DFT results

Tl2W2O7 (P-1, no. 2), (001) facet | r²SCAN | E_surf 0.14 J/m2
CsRb2TlAt4 (P4/mmm), (112) surface | r²SCAN+rVV10 | E_surf 0.22 J/m2